We ran DFT (r2SCAN) on Cu4FeSe4 [I-42m] and found that its d<sub>NN</sub>(Cu–Se) is 2.39 angstrom and its d<sub>NN</sub>(Fe–Se) is 2.43 angstrom.
When IrCr<sub>2</sub>B<sub>2</sub> [Cmcm, no. 63] is calculated with DFT (r2SCAN), the logarithmic volume derivative of the magnetic moment is 2.71 and the K is 227 GPa.
When Zr4Ru2In5 [P2/m] is calculated with DFT (r2SCAN), the 5p-projected electron count per In site in the occupied bands is 2.1 and the indium 5p band centre (filled states only, Fermi level at zero) is -2.77 eV.
When RhCa<sub>3</sub> [Cmcm, no. 63] is calculated with r2SCAN+rVV10, the free-carrier plasma energy without interband screening is 3.31 eV, the smallest principal Drude plasma energy ħω_p is 3.07 eV, the ħω of the lowest plasmon is 9.55 eV, the plasmonic quality factor −ε<sub>1</sub>/ε<sub>2</sub> at 633 nm is 0.44, the solar energy absorption of an opaque layer is 41 % and the daylight transmittance of a 10 nm film is 39 %.
We ran r2SCAN+rVV10 on H [P6<sub>3</sub>/mmc, no. 194] and found that its B/G ratio is 0.77, its speed of longitudinal sound waves is 3.57 km/s, its transverse elastic wave velocity v<sub>t</sub> is 2.46 km/s, its mean sound velocity v<sub>m</sub> is 2.68 km/s, its Θ<sub>D</sub> is 337 K and its κ<sub>L</sub>,min is 0.85 W/m-K. Experimentally, H2 (hcp, P63/mmc) has a Debye temperature of 116 K (58 K, para-hydrogen). Experimentally, H2 (solid, P63/mmc) has a longitudinal speed of sound of 2.19 km/s (polycrystal, 4.2 K).
We ran r2SCAN+U shifted to the HSE06 gap on SnCrLaSrO<sub>6</sub> [Pc, no. 7] and found that its refractive index at 589 nm normal to the ab plane is 2.06, its real part of the refractive index for E ∥ b at 589 nm is 2.06 and its n<sub>a</sub>(589 nm) is 2.08.
We ran DFT (r2SCAN) on NbFe4Ni15 [P4/mmm] and found that its d<sub>NN</sub>(Fe–Ni) is 2.46 angstrom, its nearest-neighbour Ni–Ni distance is 2.48 angstrom and its d<sub>NN</sub>(Nb–Ni) is 2.51 angstrom.
When InAg<sub>6</sub>Mg<sub>8</sub> [R-3, no. 148] is calculated with DFT (r2SCAN), the free-carrier plasma frequency is 5.39 eV, the root-mean-square Fermi velocity is 7.73 ×10⁵ m/s, the resistivity–mean free path product (ρλ) is 14.1 ×10⁻¹⁶ Ω m², the smallest intraband plasma frequency is 5.38 eV, the max. plasma freq. is 5.42 eV and the resistivity–mean free path product along the best axis is 13.4 ×10⁻¹⁶ Ω m².